Within DFT-r2SCAN, Ba5SSe4 (Immm) is found to have a static dielectric constant of 12.7.
TaNb4CN4 (P3m1) was studied in DFT-HSE06 (remark: doubtful: it includes the strain energy of another functional's geometry), where its formation energy equals -1.09 eV per atom.
Within DFT-PBEsol, CaSb2S3O (Cm) (remark: without LO-TO splitting) is found to have a highest zone-center phonon of 512 cm⁻¹.
AlGaSb2O8 (P2) (+1% (001) biaxial strain, out-of-plane dimension fixed) was studied in DD-r²SCANH, where its calculated band gap equals 4.67 eV.
Within optB88-vdW, In4AuSb5 (Imm2) is found to have a density of states within about 0.2 eV of the Fermi level of 0.475 states/eV per atom.
BaBiO2I (I4mm) was studied in DFT (LDA), where its mean electronic relative permittivity equals 5.741, its long-wavelength refractive index (mean over directions) equals 2.396 and its birefringence (extraordinary less ordinary index) equals -0.279.
Within DFT-PBEsol, Hf2TaC2N (I4mm) is found to have a formation energy of -1.21 eV per atom.
AgCuGa2Se4 (I-4) (at 6 GPa) was studied in DFT-HSE06, where its lattice constant a equals 5.668 Å, its lattice constant c equals 10.83 Å, its density equals 5.980 g/cm³, its mean distance to the nearest neighbour equals 2.395 Å and its mean distance from the Se site to its 4 nearest neighbours equals 2.421 Å.
SrCu2O3 (Pmmn) was studied in DFT-PBEsol, where its formation energy equals -1.38 eV per atom.
CaMgAgY (F-43m) (under uniaxial strain of +3.6% in the [110] direction) was studied in DFT-HSE06, where its volume equals 27.3 Å³ per atom.
Within DFT-PBEsol, Be2Zn4Se2Te3S (Cm) is found to have an electron effective mass of 0.14 electron masses.
Within DFT-HSE06, Cs3RbBr3I (Amm2) is found to have a calculated band gap of 5.01 eV.